Simulation summary

Within HISS, Sn on La's site in hexagonal La2O3 in P-3m1 (net spin 1 μB at charge 0 and 0 μB at charge -1) (remark: one charge is never the lowest (negative U)) is found to have a generalised configuration coordinate offset ΔQ between the 0 and -1 charge states of 2.92 amu^½ Å and a largest shift in atomic position between the relaxed 0 and -1 charge states of 0.19 Å.
nitrogen vacancy (V_N) in the vicinity of the Si3N4/Si(111) interface (interface 1, depth 4.5 Å into a-Si3N4, 3 silicon neighbors) was studied in HSE06 (remark: one site in one model; a metastable level; this method missed its lab check), where its mass-weighted structural difference between the equilibrium geometries in charge states +1 and 0 equals 2.6 amu^½ Å.
Within HISS, Mn on Ti's site in anatase TiO2 in I41/amd (net spin 2 μB at charge +1 and 3 μB at charge 0) (remark: the same atoms are lower as another defect; the spin is unsure; may be a broken-symmetry spin state) is found to have a generalised configuration coordinate offset ΔQ between the +1 and 0 charge states of 2.43 amu^½ Å and a largest shift in atomic position between the relaxed +1 and 0 charge states of 0.25 Å.
Pt on Al's site in alpha-Al2O3 in R-3c (net spin 1 μB at charge -4 and 0 μB at charge -5) was studied in HISS (remark: it has rearranged away from the named sites; one charge is never the lowest (negative U); the same atoms are lower as another defect; an unsure charge correction), where its generalised configuration coordinate offset ΔQ between the -4 and -5 charge states equals 7.93 amu^½ Å and its largest shift in atomic position between the relaxed -4 and -5 charge states equals 0.98 Å.
Cr on Al's site in zinc-blende AlAs in F-43m (net spin 3 μB at charge 0 and 4 μB at charge -1) was studied in DD-r2SCAN, where its generalised configuration coordinate offset ΔQ between the 0 and -1 charge states equals 2.31 amu^½ Å and its largest shift in atomic position between the relaxed 0 and -1 charge states equals 0.13 Å.
Al on Si's site next to interstitial H in beta-Si3N4 in P63/m (net spin 0 μB at charge 0 and 1 μB at charge -1, in a metastable form at charge 0) was studied in HSE06 (remark: one charge is never the lowest (negative U)), where its generalised configuration coordinate offset ΔQ between the 0 and -1 charge states equals 1.92 amu^½ Å and its largest shift in atomic position between the relaxed 0 and -1 charge states equals 1.10 Å.
Bi on Si's site in Si2N2O in Cmc21 (net spin 0 μB at charge +1 and 1 μB at charge 0) was studied in HISS, where its generalised configuration coordinate offset ΔQ between the +1 and 0 charge states equals 4.20 amu^½ Å and its largest shift in atomic position between the relaxed +1 and 0 charge states equals 0.43 Å.
A Ta dopant on an Al site (TaAl) in aluminum nitride (M_tot = 2 μ_B at q = 0, M_tot = 3 μ_B at q = -1) was studied in HISS, where its generalised configuration coordinate offset ΔQ between the 0 and -1 charge states equals 4.88 amu^½ Å and its largest shift in atomic position between the relaxed 0 and -1 charge states equals 0.33 Å.
Within r²SCAN, an As–H defect pair (As(Ga)–H(i)) in gallium arsenide (net magnetization 0 μB (q = +1), 1 μB (q = 0), metastable geometry for q = +1) (remark: one charge is never the lowest (negative U)) is found to have a generalised configuration coordinate offset ΔQ between the +1 and 0 charge states of 1.41 amu^½ Å and a largest shift in atomic position between the relaxed +1 and 0 charge states of 0.06 Å.
Within HSE06, a Ti dopant on a Hf site (TiHf) in zircon-type hafnium silicate (M_tot = 1 μ_B at q = +1, M_tot = 0 μ_B at q = 0) is found to have a generalised configuration coordinate offset ΔQ between the +1 and 0 charge states of 3.29 amu^½ Å and a largest shift in atomic position between the relaxed +1 and 0 charge states of 0.42 Å.
interstitial H near the interface of amorphous La2O3 on amorphous SiO2 (1.6 Å into the amorphous La2O3 from interface 2, bonded to 1 La + 1 O at charge +1, bonded to 3 La at charge -1) was studied in HSE06 (remark: one site in one model; this method missed its lab check; includes rebonding), where its mass-weighted structural difference between the equilibrium geometries in charge states +1 and -1 equals 11.4 amu^½ Å.
Within HSE06, La on Ca's site in CaF2 in Fm-3m (net spin 0 μB at charge +1 and 1 μB at charge 0) is found to have a generalised configuration coordinate offset ΔQ between the +1 and 0 charge states of 2.72 amu^½ Å and a largest shift in atomic position between the relaxed +1 and 0 charge states of 0.17 Å.
Within HSE06, Au on Si's site next to Sn on Si's site in diamond cubic Si in Fd-3m (net spin 1 μB at charge 0 and 0 μB at charge -1) is found to have a generalised configuration coordinate offset ΔQ between the 0 and -1 charge states of 2.51 amu^½ Å and a largest shift in atomic position between the relaxed 0 and -1 charge states of 0.13 Å.
Within DD-r2SCAN, a Re dopant on a Mo site (ReMo) in molybdenite (molybdenum disulfide) in No. 194 (M_tot = 0 μ_B at q = +1, M_tot = 1 μ_B at q = 0) is found to have a generalised configuration coordinate offset ΔQ between the +1 and 0 charge states of 2.26 amu^½ Å and a largest shift in atomic position between the relaxed +1 and 0 charge states of 0.13 Å.
an O vacancy near the SiO2 interface on the polar faces of 4H-SiC (model 3) (5.3 Å into a-SiO2 from interface 1, SiO2/4H-SiC(0001) (Si face), 2 Si neighbors) was studied in HSE06 (remark: one site in one model; not converged with the cell's size; this method missed its lab check; includes rebonding), where its mass-weighted structural difference between the equilibrium geometries in charge states +2 and 0 equals 18.4 amu^½ Å.
Within HSE06, a Ba–Ta defect pair (BaHf–TaHf) in baddeleyite-type hafnium oxide (M_tot = 0 μ_B at q = +1, M_tot = 1 μ_B at q = 0) (remark: one charge is never the lowest (negative U)) is found to have a generalised configuration coordinate offset ΔQ between the +1 and 0 charge states of 4.72 amu^½ Å and a largest shift in atomic position between the relaxed +1 and 0 charge states of 0.45 Å.